Simulation summary

C10H10BrF6N2P [P2_1/c] by r2SCAN+rVV10 -> effective mass of electrons 2.00 mₑ